With r2SCAN+rVV10, we obtain for 119Sn Mössbauer spectroscopy of RuSnSb6 in C2/m an isomer shift at Sn nuclei (CaSnO3 or SnO2 standard) of 2.11 mm/s, a quadrupole splitting (QS) at the Sn site of 0.32 mm/s, an EFG V_zz (Sn) of -3.38 ×10²¹ V/m² and a (V_xx − V_yy)/V_zz at the Sn site of 0.97.
Calculations on the 119Sn Mössbauer spectrum of PbIn2SnCl6 in R3 with r2SCAN+rVV10 yield an isomer shift at Sn nuclei (CaSnO3 or SnO2 standard) of 3.97 mm/s, a quadrupole splitting (QS) at the Sn site of 0.74 mm/s, an EFG V_zz (Sn) of -8.93 ×10²¹ V/m² and a (V_xx − V_yy)/V_zz at the Sn site of 0.00.
With DFT (r2SCAN), we obtain for the 119Sn Mössbauer spectrum of AgScSnS3 in Pnma an isomer shift at Sn nuclei (CaSnO3 or SnO2 standard) of 3.64 mm/s, a quadrupole splitting (QS) at the Sn site of 0.78 mm/s, an EFG V_zz (Sn) of -9.27 ×10²¹ V/m² and a (V_xx − V_yy)/V_zz at the Sn site of 0.28.
Calculations on 119Sn Mössbauer spectroscopy of Ti5Sn3 in P63/mcm with DFT (r2SCAN) yield an isomer shift at Sn nuclei (CaSnO3 or SnO2 standard) of 1.68 mm/s, a quadrupole splitting (QS) at the Sn site of -1.05 mm/s, an EFG V_zz (Sn) of 11.3 ×10²¹ V/m² and a (V_xx − V_yy)/V_zz at the Sn site of 0.88.
Calculations on 119Sn Mössbauer spectroscopy of NbRhSn in F-43m with DFT (r2SCAN) yield an isomer shift at Sn nuclei (CaSnO3 or SnO2 standard) of 1.47 mm/s and a quadrupole splitting (QS) at the Sn site of 0.00 mm/s.
With r2SCAN+rVV10, we obtain for 119Sn Mössbauer spectroscopy of RbLaSnS4 in P21/m an isomer shift at Sn nuclei (CaSnO3 or SnO2 standard) of 1.23 mm/s, a quadrupole splitting (QS) at the Sn site of 0.51 mm/s, an EFG V_zz (Sn) of -5.97 ×10²¹ V/m² and a (V_xx − V_yy)/V_zz at the Sn site of 0.47.
With DFT (r2SCAN), we obtain for 119Sn Mössbauer spectroscopy of V6CoSn in Pm-3 an isomer shift at Sn nuclei (CaSnO3 or SnO2 standard) of 1.51 mm/s, a quadrupole splitting (QS) at the Sn site of 0.06 mm/s, an EFG V_zz (Sn) of -0.61 ×10²¹ V/m² and a (V_xx − V_yy)/V_zz at the Sn site of 0.85.
With DFT (r2SCAN), we obtain for 119Sn Mössbauer spectroscopy of K2SnO2 in P212121 an isomer shift at Sn nuclei (CaSnO3 or SnO2 standard) of 1.90 mm/s, a quadrupole splitting (QS) at the Sn site of 2.05 mm/s, an EFG V_zz (Sn) of -24.0 ×10²¹ V/m² and a (V_xx − V_yy)/V_zz at the Sn site of 0.43.
With DFT (r2SCAN), we obtain for the 119Sn Mössbauer spectrum of PtGaSn in F-43m an isomer shift at Sn nuclei (CaSnO3 or SnO2 standard) of 1.80 mm/s and a quadrupole splitting (QS) at the Sn site of 0.00 mm/s.
Calculations on the 119Sn Mössbauer spectrum of SnBi2Te in P4/nmm with r2SCAN+rVV10 yield an isomer shift at Sn nuclei (CaSnO3 or SnO2 standard) of 3.39 mm/s, a quadrupole splitting (QS) at the Sn site of 0.50 mm/s, an EFG V_zz (Sn) of -5.99 ×10²¹ V/m² and a (V_xx − V_yy)/V_zz at the Sn site of 0.01.
With r2SCAN+rVV10, we obtain for 119Sn Mössbauer spectroscopy of Ba2Sn2As2P in C2/m an isomer shift at Sn nuclei (CaSnO3 or SnO2 standard) of 2.32 mm/s, a quadrupole splitting (QS) at the Sn site of -0.43 mm/s, an EFG V_zz (Sn) of 4.93 ×10²¹ V/m² and a (V_xx − V_yy)/V_zz at the Sn site of 0.52.
With DFT (r2SCAN), we obtain for 119Sn Mössbauer spectroscopy of NP-LaPtSn an isomer shift at Sn nuclei (CaSnO3 or SnO2 standard) of 1.76 mm/s, a quadrupole splitting (QS) at the Sn site of -0.67 mm/s, an EFG V_zz (Sn) of 7.96 ×10²¹ V/m² and a (V_xx − V_yy)/V_zz at the Sn site of 0.24.
Calculations on the 119Sn Mössbauer spectrum of Ag5Zn2Sn in I4/mmm with DFT (r2SCAN) yield an isomer shift at Sn nuclei (CaSnO3 or SnO2 standard) of 1.94 mm/s, a quadrupole splitting (QS) at the Sn site of 0.18 mm/s, an EFG V_zz (Sn) of -2.17 ×10²¹ V/m² and a (V_xx − V_yy)/V_zz at the Sn site of 0.00.
Calculations on 119Sn Mössbauer spectroscopy of Ni14GaSn in P4/mmm with DFT (r2SCAN) yield an isomer shift at Sn nuclei (CaSnO3 or SnO2 standard) of 1.34 mm/s, a quadrupole splitting (QS) at the Sn site of -0.17 mm/s, an EFG V_zz (Sn) of 2.09 ×10²¹ V/m² and a (V_xx − V_yy)/V_zz at the Sn site of 0.00.
With DFT (r2SCAN), we obtain for 119Sn Mössbauer spectroscopy of Y5Sn in Cmmm an isomer shift at Sn nuclei (CaSnO3 or SnO2 standard) of 1.65 mm/s, a quadrupole splitting (QS) at the Sn site of 0.27 mm/s, an EFG V_zz (Sn) of -2.92 ×10²¹ V/m² and a (V_xx − V_yy)/V_zz at the Sn site of 0.82.
With DFT (r2SCAN), we obtain for the 119Sn Mössbauer spectrum of Ti3SnC in Cmcm an isomer shift at Sn nuclei (CaSnO3 or SnO2 standard) of 1.76 mm/s, a quadrupole splitting (QS) at the Sn site of -1.74 mm/s, an EFG V_zz (Sn) of 20.4 ×10²¹ V/m² and a (V_xx − V_yy)/V_zz at the Sn site of 0.44.
Calculations on 119Sn Mössbauer spectroscopy of BaCaAu2Sn2 in P-3m1 with DFT (r2SCAN) yield an isomer shift at Sn nuclei (CaSnO3 or SnO2 standard) of 1.97 mm/s, a quadrupole splitting (QS) at the Sn site of -1.13 mm/s, an EFG V_zz (Sn) of 13.7 ×10²¹ V/m² and a (V_xx − V_yy)/V_zz at the Sn site of 0.00.
With r2SCAN+rVV10, we obtain for 119Sn Mössbauer spectroscopy of Ba2Ag3SnBi4 in P-4m2 an isomer shift at Sn nuclei (CaSnO3 or SnO2 standard) of 2.65 mm/s, a quadrupole splitting (QS) at the Sn site of 1.44 mm/s, an EFG V_zz (Sn) of -17.3 ×10²¹ V/m² and a (V_xx − V_yy)/V_zz at the Sn site of 0.00.
With DFT (r2SCAN), we obtain for the 119Sn Mössbauer spectrum of RuSn in Pm-3m an isomer shift at Sn nuclei (CaSnO3 or SnO2 standard) of 1.47 mm/s and a quadrupole splitting (QS) at the Sn site of 0.00 mm/s.
Calculations on 119Sn Mössbauer spectroscopy of NiTiSnSe3 in P21/m with r2SCAN+rVV10 yield an isomer shift at Sn nuclei (CaSnO3 or SnO2 standard) of 3.46 mm/s, a quadrupole splitting (QS) at the Sn site of 1.16 mm/s, an EFG V_zz (Sn) of -12.8 ×10²¹ V/m² and a (V_xx − V_yy)/V_zz at the Sn site of 0.77.
Calculations on 119Sn Mössbauer spectroscopy of Mg2Ag2Sn in P4/mbm with DFT (r2SCAN) yield an isomer shift at Sn nuclei (CaSnO3 or SnO2 standard) of 2.36 mm/s, a quadrupole splitting (QS) at the Sn site of -0.39 mm/s, an EFG V_zz (Sn) of 4.75 ×10²¹ V/m² and a (V_xx − V_yy)/V_zz at the Sn site of 0.00.
With r2SCAN+rVV10, we obtain for the 119Sn Mössbauer spectrum of CsRbSnS3 in C2/m an isomer shift at Sn nuclei (CaSnO3 or SnO2 standard) of 1.29 mm/s, a quadrupole splitting (QS) at the Sn site of 1.37 mm/s, an EFG V_zz (Sn) of -14.6 ×10²¹ V/m² and a (V_xx − V_yy)/V_zz at the Sn site of 0.90.
With r2SCAN+rVV10, we obtain for the 119Sn Mössbauer spectrum of Cs2SnNb6Cl18 in R-3 an isomer shift at Sn nuclei (CaSnO3 or SnO2 standard) of 4.32 mm/s, a quadrupole splitting (QS) at the Sn site of 0.05 mm/s, an EFG V_zz (Sn) of -0.63 ×10²¹ V/m² and a (V_xx − V_yy)/V_zz at the Sn site of 0.00.
Calculations on the 119Sn Mössbauer spectrum of Zn6Ga8Sn in R-3 with DFT (r2SCAN) yield an isomer shift at Sn nuclei (CaSnO3 or SnO2 standard) of 2.93 mm/s, a quadrupole splitting (QS) at the Sn site of 0.44 mm/s, an EFG V_zz (Sn) of -5.29 ×10²¹ V/m² and a (V_xx − V_yy)/V_zz at the Sn site of 0.00.
Calculations on 119Sn Mössbauer spectroscopy of Sc6SnAs2Se3 in C2/m with DFT (r2SCAN) yield an isomer shift at Sn nuclei (CaSnO3 or SnO2 standard) of 1.95 mm/s, a quadrupole splitting (QS) at the Sn site of -0.33 mm/s, an EFG V_zz (Sn) of 3.79 ×10²¹ V/m² and a (V_xx − V_yy)/V_zz at the Sn site of 0.49.
Calculations on the 119Sn Mössbauer spectrum of Rh2PdSn in I4/mmm with DFT (r2SCAN) yield an isomer shift at Sn nuclei (CaSnO3 or SnO2 standard) of 1.39 mm/s, a quadrupole splitting (QS) at the Sn site of 0.30 mm/s, an EFG V_zz (Sn) of -3.67 ×10²¹ V/m² and a (V_xx − V_yy)/V_zz at the Sn site of 0.00.
Calculations on 119Sn Mössbauer spectroscopy of Ba3Ir4Sn4 in I-43m with DFT (r2SCAN) yield an isomer shift at Sn nuclei (CaSnO3 or SnO2 standard) of 1.78 mm/s, a quadrupole splitting (QS) at the Sn site of 1.26 mm/s, an EFG V_zz (Sn) of -15.2 ×10²¹ V/m² and a (V_xx − V_yy)/V_zz at the Sn site of 0.00.
With DFT (r2SCAN), we obtain for 119Sn Mössbauer spectroscopy of CaAu11Sn in C2/m an isomer shift at Sn nuclei (CaSnO3 or SnO2 standard) of 1.62 mm/s, a quadrupole splitting (QS) at the Sn site of 0.63 mm/s, an EFG V_zz (Sn) of -7.35 ×10²¹ V/m² and a (V_xx − V_yy)/V_zz at the Sn site of 0.50.
With DFT (r2SCAN), we obtain for 119Sn Mössbauer spectroscopy of In2GaSn in Fm-3m an isomer shift at Sn nuclei (CaSnO3 or SnO2 standard) of 2.77 mm/s and a quadrupole splitting (QS) at the Sn site of 0.00 mm/s.
With r2SCAN+rVV10, we obtain for the 119Sn Mössbauer spectrum of BaAg2SnTe3S in P1 an isomer shift at Sn nuclei (CaSnO3 or SnO2 standard) of 1.78 mm/s, a quadrupole splitting (QS) at the Sn site of -0.22 mm/s, an EFG V_zz (Sn) of 2.60 ×10²¹ V/m² and a (V_xx − V_yy)/V_zz at the Sn site of 0.11.
With DFT (r2SCAN), we obtain for 119Sn Mössbauer spectroscopy of ZnInGaSn in F-43m an isomer shift at Sn nuclei (CaSnO3 or SnO2 standard) of 2.71 mm/s and a quadrupole splitting (QS) at the Sn site of 0.00 mm/s.
Calculations on 119Sn Mössbauer spectroscopy of La2YFeSn in P4/mmm with DFT (r2SCAN) yield an isomer shift at Sn nuclei (CaSnO3 or SnO2 standard) of 1.79 mm/s, a quadrupole splitting (QS) at the Sn site of -0.04 mm/s, an EFG V_zz (Sn) of 0.42 ×10²¹ V/m² and a (V_xx − V_yy)/V_zz at the Sn site of 0.00.